Calculated properties

Task: estimate the r2SCAN on HSE06 geometries result for a H–F defect pair (Hᵢ–F_O) in MgO (charge +1, spin 1/2, about C3v symmetry, nucleus: Mg with 6 O at 2.08 to 2.12 Å, 3.59 Å from the atom with the most spin, mean of 6 alike) (remark: this charge is never the stable one; the isotropic part lacks core polarization).
Answer: isotropic part of the ²⁵Mg hyperfine tensor -0.81 MHz and b(²⁵Mg) = (A∥ − a)/2 -0.20 MHz

Task: estimate the hybrid DFT (HSE06) result for a Mg–F defect pair (Mg_Al–F_O) in alpha-Al₂O₃ (charge -1, spin 1/2, about C1 symmetry, nucleus: Mg with 1 F at 1.94 Å and 5 O at 1.95 to 2.16 Å, part of the defect, 3.49 Å from the atom with the most spin) (remark: this charge is never the stable one; the isotropic part lacks core polarization).
Answer: isotropic part of the ²⁵Mg hyperfine tensor -11.3 MHz and b(²⁵Mg) = (A∥ − a)/2 -0.84 MHz

Q: What does hybrid DFT (HSE06) give for a S–Mg defect pair (S_N–Mg_Al) in AlN (charge +1, spin 1/2, about Cs symmetry, nucleus: Mg with 4 N at 1.97 to 2.41 Å and 1 S at 2.35 Å, part of the defect, 2.12 Å from the atom with the most spin) (remark: the isotropic part lacks core polarization)?
A: The isotropic part of the ²⁵Mg hyperfine tensor is 2.25 MHz and the b(²⁵Mg) = (A∥ − a)/2 is -2.06 MHz.

Task: estimate the r2SCAN on HSE06 geometries result for a Zn–Mg defect pair (Zn_Ga–Mg_Ga) in β-Ga₂O₃ (C2/m) (charge -1, spin 1/2, on the Ga site with 4 O at a mean 1.84 Å and the Ga site with 6 O at a mean 2.00 Å, about C1 symmetry, nucleus: Mg with 6 O at 2.01 to 2.14 Å, part of the defect, 2.07 Å from the atom with the most spin) (remark: the isotropic part lacks core polarization).
Answer: isotropic part of the ²⁵Mg hyperfine tensor 2.14 MHz and b(²⁵Mg) = (A∥ − a)/2 -0.20 MHz